Simulation summary

When CuSiO3 (space group Pmma) (+1.5% uniaxial strain along [010]) is calculated with r2SCAN+rVV10 (remark: not the ground state), the magnetic moment is 0.20 μB per atom.

We ran WC on B19 PtV (space group Pmma) (uniaxially strained by +3% along [001]) and found that its density of states within about 0.2 eV of the Fermi energy is 1.037 states/eV per atom and its ⟨vF⟩ is 3.053 10⁵ m/s.

When HgAu2SiTe4 (space group I-42m) is calculated with r2SCAN meta-GGA, the formation energy from the elements is -0.07 eV per atom.

We ran B1WC on B5Bi2As2Sb (space group R3m) (biaxially strained by +2% in the (0001) plane) and found that its calculated band gap is 1.00 eV.